First-principles data

Al2Cl5F in I4/mmm by DFT (r2SCAN) (remark: doubtful: the cell and its end members may not have kept one structure) -> excess enthalpy over a mechanical mixture of Pm-3m AlF3 and Pm-3m AlCl3 72.94 meV atom⁻¹